First-principles data

Task: estimate the DD-RSH-CAM result for interstitial Fe in MgZn3Se4 in P-43m (an ordered alloy).
Answer: nearest-neighbour Fe–Se distance, charge state +2 2.51 angstrom and nearest-neighbour Fe–Se distance, charge state +1 2.39 angstrom

Q: What does DD-r2SCAN give for Ti_Si-Si_N in β-silicon nitride (lowest-energy structure taken separately for each charge) (remark: the supercell may bias an open shell's anisotropy; not checked against measurements)?
A: The P_min (q = 0), lowest principal value of the elastic dipole tensor P_ij (P > 0 for expansion) is -7.5 eV, the intermediate principal elastic dipole component, charge 0 (sign convention: positive = expansive) is 14.1 eV and the P_1 in the 0 charge state (elastic dipole principal values ordered P_1 ≥ P_2 ≥ P_3, positive for dilatation of the crystal) is 18.0 eV.

Task: estimate the r2SCAN+rVV10 result for CO2 adsorbed on Si(100)-(2×1), with one F on each dimer atom (coverage 0.85 per nm², intact) (remark: at best metastable, as a reacted form is lower in r2SCAN+rVV10).
Answer: deformation energy of the surface 0.01 eV, deformation energy of the adsorbate 0.00 eV, adsorbate-surface interaction energy relative to the deformed fragments -0.40 eV, nonlocal vdW term of the adsorption energy -0.16 eV, ΔE_ZPE on adsorption 0.02 eV and highest harmonic wavenumber of the adsorbate 2418 cm⁻¹

Q: What does r2SCAN+rVV10 give for C2H4 adsorbed on bare Al(111) (coverage 0.91 per nm², intact) (remark: some Bader basins are ill defined)?
A: The net charge of the adsorbed species by Bader partitioning is -1.30 e.

Task: estimate the HISS result for Sn on Hf's site next to interstitial H in monoclinic HfO2 in P21/c (net spin 0 μB at charge -1 and 1 μB at charge -2, in a metastable form at charge -1) (remark: one charge is never the lowest (negative U); the pair isn't bound at some charges; such values missed their lab check).
Answer: structural relaxation energy of the q = -1 state from the atomic positions of the q = -2 state 1.61 eV, dimensionless Huang–Rhys coupling constant S for the defect relaxing in charge state -1 from its charge -2 geometry 34, accepting-mode phonon energy ħΩ for charge state -1, along the -1/-2 configuration coordinate 44 meV and accepting-mode phonon energy ħΩ for charge state -2, along the -1/-2 configuration coordinate 34 meV

Task: estimate the PBEsol result for the band of the antisymmetric N-C stretch of CH3 bonded to N (mixed with the rock of CH3 bonded to N; one mode per cell) at the reacting site before the step NMe2* → NMe* + CH3* (earlier: NMe2 is adsorbed alone) on clean Ru(0001) surface (1.0 nm² supercell).
Answer: avg. bond length (stretching bonds) 1.458 angstrom

Q: What does ωB97M-V//ωB97X-D3(BJ) give for the product complex of the gas-phase ligand exchange Ir(CH3)F5 + Al(CH3)3 → Ir(CH3)2F4 + Al(CH3)2F (quartet) (remark: not checked against measurements; strong spin-orbit coupling is left out)?
A: The enthalpy minus the summed enthalpies of the isolated reactants, all at 298 K is -472.6 kJ mol⁻¹.

Task: estimate the optB88-vdW//rev-vdW-DF2 result for decomposition of adsorbed NH2NH to adsorbed NH2 and adsorbed NH on the Pt(111) surface (remark: the same calculation in rev-vdW-DF2 missed its lab check).
Answer: E_TS − E_IS, with the adsorbed reactant as initial state 0.91 eV

Q: What does HSE06 ΔSCF on r2SCAN geometries give for an O atom (of a hydroxyl; neighbours Zn at 1.98 Å (which has 3 O), Zn at 2.01 Å (4 O), Zn at 2.15 Å (5 O); H at 1.002 Å; 1.0 Å from the defect) at interstitial H (charge -1; as a hydroxyl; nearest metals Zn at 2.3 Å, Zn at 2.7 Å, Zn at 2.7 Å, Ga at 2.8 Å and In at 2.8 Å) in amorphous phase of In-Ga-Zn-O with 1:1:4 cation stoichiometry (remark: a learned potential made the glass; metals trap two of the electrons, and in HSE06 such forms are almost never as stable as charge +1; includes a lasting rearrangement of the glass; without the cell's charged background, about 0.2 eV higher per unit of positive charge)?
A: The XPS chemical shift ΔE_b of the O 1s level relative to its mean in the defect-free film is 0.87 eV.

Task: estimate the RPBE on rescaled r2SCAN geometries result for a free-standing (101) slab, 0.59 nm thick, of tetragonal MoSi2 (molybdenum disilicide) in I4/mmm, no. 139 (6 atomic layers, Si termination top and bottom, bulk-truncated d_12(Si–Mo) = 0.99 Å, ordered N adatoms (7.4 nm⁻²) on the top face only, 300 K, I ∥ [010]) (remark: not checked against measurements; partly reconstructed from the ideal cut; functionals differ widely on its moments).
Answer: ballistic conductance per unit width 4.27 G₀/nm, area-specific ballistic conductance G_bal/A 0.553 ×10¹⁵ S/m², ballistic conductance per unit area normalised by its bulk value 4.96, electrical conductivity normalized to the bulk value for the same constant relaxation time 2.95 and ballistic conductance relative to the clean film along the same crystal direction 0.863

Q: What does RPBE + harmonic transition-state theory on rescaled rev-vdW-DF2 geometries and vibrations give for outward diffusion of S at the Pd(111) surface (1.7 S atoms/nm², from its most stable site up to 2.15 Å deep to that on the surface) (remark: not checked against measurements; a host atom moved far off its site)?
A: The decadic logarithm of the 200 °C rate coefficient in s⁻¹ is 9.4, the decadic logarithm of the 300 °C rate coefficient in s⁻¹ is 10.0 and the decadic logarithm of the 400 °C rate coefficient in s⁻¹ is 10.4.

Task: estimate the rev-vdW-DF2//r2SCAN+rVV10 result for the etch step (*O)3Si(OH) + HF(g) + NH3(g) → (*O)3SiF + H2O(g) + NH3(g) (HF replacing OH, with NH3 as the proton's relay) on amorphous SiO2 with 2.1 OSiMe3 and 2.1 OH per nm² (at the Si that starts bonded to O at 1.60, O at 1.61, O at 1.62 and O at 1.65 Å, whose 1.62 Å bond breaks, 1.45 nm² cell) (remark: not checked against measurements; one patch of a glass that a learned potential made; one site of one small amorphous model).
Answer: reaction energy from separated reactants to separated products -0.10 eV, energy of the adsorbed products relative to the separated reactants -1.27 eV and energy cost of releasing both volatile products from the surface into the gas phase 1.18 eV

Task: estimate the ωB97M-V/SMD//B3LYP-D4 result for the Ge–H oxidation reaction of GeH2(GeH3)-H (a model cluster for germanium) with the ClO⁻ ion in aqueous solution (3 additional explicit water molecules, 1 M etchant, single-step oxidation) (remark: this method missed its lab check; the change with temperature is unreliable; B3LYP-D4 and ωB97M-V disagree, so the saddle may be misplaced; only the oxidant's O transfer was searched, and its Cl transfer may be much faster; ωB97M-V's barriers for Ge and SiGe are far above those from measured etch rates).
Answer: Gibbs energy of activation at 80 °C taken as the largest increase from the reactants or any preceding minimum 144.0 kJ mol⁻¹ and log10 of the per-bond transition state theory rate in s⁻¹ at 80 °C in 1 M etchant -8.4

Q: What does r2SCAN give for the (001) surface of NbP in I41md (NbAs-type structure, 17.2 Å slab, relaxed in the 1×1 cell, cut between atomic planes 1.91 Å apart, with Nb outermost on one side and P on the other, on the side cut with P outermost, for the Nb atom 0.92 Å below the outermost atom) (remark: r2SCAN probably overstates the clean faces' magnetism; the clean faces are a reconstruction, which may need heat to form)?
A: The outward relaxation relative to the bulk-terminated position is 0.02 angstrom, the lateral displacement relative to the bulk-terminated position is 0.00 angstrom, the Bader charge is 1.35 e and the minimum Nb-P distance is 2.533 angstrom.

Task: estimate the r2SCAN with a full core hole result for a hydroxyl's O at interstitial H (charge +1) in a-InGaO (In:Ga = 1:2) (remark: such values missed their lab check; a learned potential made the glass; some sites aren't minima in HSE06; some sites include a lasting rearrangement of the glass).
Answer: site-averaged oxygen K-edge X-ray absorption centroid shift (10 sites bonded to 1 indium and 1 gallium atoms, each referenced to the same atom without the defect) 0.98 eV and site-averaged oxygen K-edge X-ray absorption centroid shift (4 sites bonded to 1 indium and 2 gallium atoms, each referenced to the same atom without the defect) 0.88 eV

Q: What does r2SCAN on HSE06 geometries give for Zr_Al-Sc_Al in 2H-aluminum nitride (charge -1, spin 1, about Cs symmetry, nucleus: N with 2 Al at 1.80 Å, 1 Zr at 2.09 Å and 1 Sc at 2.12 Å, 2.09 Å from the atom with the most spin) (remark: in a test radical the isotropic part was over 25% off the all-electron value)?
A: The a_iso(¹⁴N) is -0.59 MHz and the nitrogen-14 anisotropic hyperfine parameter (A∥ − a)/2 is -0.84 MHz.

Task: estimate the HSE06 result for a Ge vacancy defect near the (001) Ge/HfO2 interface (Ge region, 1.8 Å from its upper (001) boundary with HfO2 (interface no. 1), 4 Ge in the site's first coordination shell) (remark: one site in one model).
Answer: net spin magnetic moment in charge state -1 1 μ_B, nearest Ge–Ge spacing across the vacancy for q = -1 3.12 angstrom and peak single-atom spin from Hirshfeld population analysis, on Ge, in the -1 charge state 0.35 μ_B

Task: estimate the optB88-vdW on rev-vdW-DF2 geometries result for an ordered monolayer of the alcohol C12H26O (R-OH → RO* + H*, R = dodecyl, H* on a surface anion) on bare β-Ga2O3(010) (1.46 × 10¹⁴ molecules/cm², 1 per cell) (remark: this kind of calculation missed its lab check; such changes were mostly too negative; includes a rearrangement of the surface).
Answer: ΔWF upon coating (vacuum-level offset, band bending not included) -0.14 eV

Task: estimate the r2SCAN+rVV10 result for a C_Pb center in rock-salt lead(II) selenide.
Answer: unpaired electron count at charge +2 0.0

Task: estimate the PBEsol ΔSCF on r2SCAN+rVV10 geometries result for a surface W atom (bonded to 10 W, and to N and Ti of the adsorbate; 0.1 Å above the adsorbate-free surface's top heavy atom) beside the adsorbed product of the step Ti(NMe2)3* → Ti(NMe2)2* + NMe2* (earlier: Ti(NMe2)4 dissociates at its bond to NMe2) on clean W(110) surface (surface concentration Γ = 0.88 nm⁻²) (remark: its lab check passed, but had no case like this; the product may have lower forms).
Answer: W 4f7/2 core-level binding energy relative to E_F (calibrated against one experimental peak) 31.28 eV and binding energy offset of the tungsten 4f7/2 photoemission peak from the substrate's own peak -0.11 eV

Task: estimate the r2SCAN-D4/SMD//B3LYP-D4 result for the silicon nitride wet-etch step in which water, aided by H3PO4, cleaves the Si-N bond of the model cluster SiF3-NHSi(NH2)3 in aqueous solution (3 additional explicit water molecules, 1 M etchant, associative mechanism) (remark: this method missed its lab check).
Answer: Gibbs free energy change for forming the third intermediate (adduct) from the isolated reactants at 25 °C -32.9 kJ mol⁻¹, ΔG(isolated reactants → Si–N cleavage TS4) at 25 °C -34.8 kJ mol⁻¹ and ΔG of the product complex vs. separated reactants (25 °C) -68.2 kJ mol⁻¹

Q: What does r2SCAN ΔSCF give for S_C-S_C in diamond (carbon) (charge +2, atom: C with 3 C at 1.52 to 1.54 Å and 1 S at 1.68 Å, 1.7 Å from the defect) (remark: such values missed their lab check; one k-point can split like atoms by about 0.3 eV)?
A: The C 1s core-level shift relative to the perfect crystal is 2.47 eV, the initial-state C 1s binding-energy shift with respect to the pristine crystal is 2.58 eV and the final-state relaxation contribution to the C 1s BE shift from the perfect-lattice value is -0.11 eV.

Q: What does TASK on r2SCAN geometries give for InAlP2 (P-4m2) with Zn on 12.5% of the Al sites (1.4×10²¹ cm⁻³) (ordered alloy, periodic array of neutral dopants, at the undoped r2SCAN lattice, no spin-orbit coupling) (remark: not checked against measurements)?
A: The E_C at 0.21 of ΓZ minus E_CBM (undoped host) is 0.113 eV, the Δ(E_valley − E_CBM) on doping for the conduction valley at fraction 0.21 from Γ toward Z is -0.024 eV, the energy of the conduction valley at R relative to the band edge in the undoped host is 0.117 eV and the change upon doping in the energy offset of the R conduction valley from the CBM is -0.057 eV.

Task: estimate the r2SCAN result for a Zn atom (bonded to 4 O at 1.90 to 2.19 Å) in a-InZnO (In:Zn = 2:1) (non-defective cell, melt-quench realization 3) (remark: such values missed their lab check; a learned potential made the glass).
Answer: C_Q(⁶⁷Zn) 29.0 MHz and asymmetry parameter η of the electric field gradient tensor 0.35